Simulation summary

compound & symmetry & system & method & volume [A^3/atom] \\
\hline
SnGeSi$_{4}$ & #156 & uniaxially strained by -1.6% along [0001] & GGA-PBEsol & 22.4 \\